Simulation summary

compound & space group & case & method & remark & A(¹³C) principal value (smallest in magnitude) [MHz] & ¹³C hyperfine tensor eigenvalue with the second-largest absolute value [MHz] & largest-magnitude principal value of the ¹³C hyperfine tensor [MHz] & core-polarization correction to the ¹³C Fermi-contact hyperfine coupling [MHz] \\
\hline
4H-SiC & P63mc & interstitial N next to interstitial O, 4H polytype, charge 0, spin 1/2, about Cs symmetry, nucleus: C with 4 Si at 1.84 to 1.93 Å, 3.14 Å from the atom with the most spin, mean of 2 alike & DFT-HSE06 & this charge is never the stable one & 22.7 & 22.8 & 34.5 & -3.63 \\